{"compound": "Zn2TlSb2", "space_group": "I4cm", "method": "r2SCAN, intrinsic part, bands filled at 300 K", "remark": "two meshes differ by 43", "spin Hall conductivity in r2SCAN with the spin along its own flow [ħ/e S/cm]": 64}
{"compound": "LaS5", "space_group": "Cmcm", "method": "r2SCAN, intrinsic part, bands filled at 300 K", "spin Hall conductivity in r2SCAN with the spin along its own flow [ħ/e S/cm]": 69, "spin Hall conductivity in r2SCAN [ħ/e S/cm]": 74}
{"compound": "Ta₆RhAu", "space_group": "Pm3̄", "method": "r2SCAN, intrinsic part, bands filled at 300 K", "spin Hall conductivity in r2SCAN with the spin along its own flow [ħ/e S/cm]": 52, "spin Hall conductivity in r2SCAN [ħ/e S/cm]": -234}
{"compound": "Y2Th", "space_group": "R-3m", "method": "r2SCAN, intrinsic part, bands filled at 300 K", "spin Hall conductivity in r2SCAN with the spin along its own flow [ħ/e S/cm]": 151, "spin Hall conductivity in r2SCAN [ħ/e S/cm]": 239}
{"compound": "Ba₃Nb₄O₁₂", "space_group": "Im3̄m", "method": "r2SCAN, intrinsic part, bands filled at 300 K", "spin Hall conductivity in r2SCAN with the spin along its own flow [ħ/e S/cm]": 0, "spin Hall conductivity in r2SCAN [ħ/e S/cm]": -38}
{"compound": "Bi₆NbO₁₂", "space_group": "R3̄", "method": "r2SCAN, intrinsic part, bands filled at 300 K", "spin Hall conductivity in r2SCAN with the spin along its own flow [ħ/e S/cm]": 33, "spin Hall conductivity in r2SCAN [ħ/e S/cm]": 23}
{"compound": "rock-salt YBi", "space_group": "Fm-3m", "method": "r2SCAN, intrinsic part, bands filled at 300 K", "spin Hall conductivity in r2SCAN with the spin along its own flow [ħ/e S/cm]": 0, "spin Hall conductivity in r2SCAN [ħ/e S/cm]": 14}
{"compound": "Ta₃B₂", "space_group": "P4/mbm", "method": "r2SCAN, intrinsic part, bands filled at 300 K", "spin Hall conductivity in r2SCAN with the spin along its own flow [ħ/e S/cm]": 68, "spin Hall conductivity in r2SCAN [ħ/e S/cm]": -637}
{"compound": "ThWB₄", "space_group": "Cmmm", "method": "r2SCAN, intrinsic part, bands filled at 300 K", "spin Hall conductivity in r2SCAN with the spin along its own flow [ħ/e S/cm]": 170, "spin Hall conductivity in r2SCAN [ħ/e S/cm]": -26}
{"compound": "Pa₂MgIr₂", "space_group": "P4/mbm", "method": "r2SCAN, intrinsic part, bands filled at 300 K", "spin Hall conductivity in r2SCAN with the spin along its own flow [ħ/e S/cm]": 211, "spin Hall conductivity in r2SCAN [ħ/e S/cm]": 570}
{"compound": "Bi12SbO20", "space_group": "I23", "method": "r2SCAN, intrinsic part, bands filled at 300 K", "spin Hall conductivity in r2SCAN with the spin along its own flow [ħ/e S/cm]": 16, "spin Hall conductivity in r2SCAN [ħ/e S/cm]": 52}
{"compound": "Y₃Rh₂Cu", "space_group": "P3̄m1", "method": "r2SCAN, intrinsic part, bands filled at 300 K", "spin Hall conductivity in r2SCAN with the spin along its own flow [ħ/e S/cm]": 43, "spin Hall conductivity in r2SCAN [ħ/e S/cm]": 213}
{"compound": "Hf₃Al₃C₅", "space_group": "P6₃/mmc", "method": "r2SCAN, intrinsic part, bands filled at 300 K", "spin Hall conductivity in r2SCAN with the spin along its own flow [ħ/e S/cm]": 3, "spin Hall conductivity in r2SCAN [ħ/e S/cm]": -50}
{"compound": "HfSiAs", "space_group": "P4/nmm", "method": "r2SCAN, intrinsic part, bands filled at 300 K", "spin Hall conductivity in r2SCAN with the spin along its own flow [ħ/e S/cm]": 28, "spin Hall conductivity in r2SCAN [ħ/e S/cm]": -240}
{"compound": "Ge5Te6", "space_group": "R-3m", "method": "r2SCAN, intrinsic part, bands filled at 300 K", "spin Hall conductivity in r2SCAN with the spin along its own flow [ħ/e S/cm]": 195, "spin Hall conductivity in r2SCAN [ħ/e S/cm]": 273}
{"compound": "Sb₃O₃Se", "space_group": "R3̄", "method": "r2SCAN, intrinsic part, bands filled at 300 K", "spin Hall conductivity in r2SCAN with the spin along its own flow [ħ/e S/cm]": 121, "spin Hall conductivity in r2SCAN [ħ/e S/cm]": 30}